First-principles data

PbCa$_2$I$_6$ (P$\bar{3}$1m), ultrathin sheet, layer count 3; HISS+SOC; valence band maximum below the vacuum level 7.06 eV
ZnCaOS(11$\bar{2}$0) slab (P6$_3$mc), 9.3 Å slab; r2SCAN+D3(BJ)-ATM; valence band maximum below the vacuum level 5.38 eV
BiSF(11$\bar{2}$0) slab (P6$_3$mc), 4.0 Å slab; HSE; valence band maximum below the vacuum level 6.32 eV
Fr4OCl2 (I4/mmm), (100) surface, 8.7 Å film; r²SCAN; valence band maximum below the vacuum level 1.91 eV